First-principles data

intermetallic Mo3Cu in P2/m, #10 by HSE06 hybrid DFT → density of electronic states g(E) within roughly 0.2 eV on either side of the Fermi level 0.534 states/eV per atom, mean magnitude of the group velocity on the Fermi surface 4.831 10⁵ m/s, Hill-averaged shear modulus GH 84.47 GPa, E_Hill 227.2 GPa, νH 0.345, isotropic aggregate VP 5.990 km/s